When Os₃Nb₂Zr₃ (P6₃/mcm) is calculated with r²SCAN, the logarithmic average phonon frequency ω_log in r2SCAN is 13.9 meV, the London magnetic penetration depth of the defect-free crystal from r2SCAN is 81 nm, the clean-limit coherence length (r2SCAN) is 75 nm, the r2SCAN superconducting gap anisotropy on the Fermi surface is 60 % and the r2SCAN-calculated λ × mean-squared phonon energy is 169 meV². We ran r²SCAN on Ta₆CsS₈ (P6̄) and found that its logarithmic average phonon frequency ω_log in r2SCAN is 10.2 meV, its London magnetic penetration depth of the defect-free crystal from r2SCAN is 105 nm, its clean-limit coherence length (r2SCAN) is 589 nm, its r2SCAN superconducting gap anisotropy on the Fermi surface is 93 % and its r2SCAN-calculated λ × mean-squared phonon energy is 99 meV².